First-principles data

Compound; Space group; Theory; ΔEf [eV atom⁻¹]
trigonal As₂Be₂KLi; P3̄m1; MS0; -0.52